{"compound": "ordered Mg0.5Cd0.5S", "space_group": "Pmc21, #26", "method": "hybrid DFT (HSE06)", "calculated band gap [eV]": 3.27}
{"compound": "SnB2TiO6", "space_group": "R-3, #148", "method": "MACE-MPA-0 (machine-learned potential)", "bulk modulus [GPa]": 114}
{"compound": "ScGaB2O6", "space_group": "R-3", "method": "DFT (r2SCAN)", "electron effective mass [m_e]": 1.89}
{"compound": "LiCaGe", "space_group": "P63/mmc, #194", "method": "PET-OMat-S (machine-learned potential)", "bulk modulus [GPa]": 34}
{"compound": "CaZn2O3", "space_group": "Pmmn", "method": "DFT (r2SCAN)", "density [g/cm³]": 5.262, "mean distance to the nearest neighbour [Å]": 2.032, "lattice constant a [Å]": 4.461, "lattice constant b [Å]": 9.650, "lattice constant c [Å]": 3.209, "mean distance from the Zn site to its 4 nearest neighbours [Å]": 2.075}
{"compound": "Si5Ge6C", "space_group": "Pm, #6", "system": "at 6 GPa", "method": "GFN1-xTB (tight binding)", "density of states within about 0.4 eV of the Fermi level [states/eV per atom]": 0.125}
{"compound": "SrLa2NbO6", "space_group": "R-3", "method": "DFT (r2SCAN)", "density of states within about 0.2 eV of the Fermi level [states/eV per atom]": 0.489}
{"compound": "ordered Mo0.25W0.75Te2", "space_group": "Imm2, #44", "system": "-1% biaxial strain in the (010) plane", "method": "r²SCAN+rVV10", "remark": "doubtful", "electron effective mass [m_e]": 0.44}